Calculated properties

[r2SCAN meta-GGA] Mg2ScO2(BO3) (Pbam): static dielectric constant = 10.7
[r2SCAN meta-GGA] aluminium vanadate (AlVO4) (P2/c): static dielectric constant = 31.7
[r2SCAN meta-GGA] RbSbBrF3 (P-1): static dielectric constant = 7.5
[r2SCAN meta-GGA] LiAgV2O4F4 (P2/c): static dielectric constant = 12.0
[r2SCAN and r2SCAN+rVV10] Ag2CdSiSe3S (Cm): static dielectric constant = 9.9
[r2SCAN meta-GGA] Na4Zr2Si3O12 (R-3c): static dielectric constant = 11.9
[r2SCAN meta-GGA] SmEr3S6 (P21/m): static dielectric constant = 15.6
[r2SCAN and r2SCAN+rVV10] orthorhombic cesium calcium iodide (Pnma): static dielectric constant = 6.8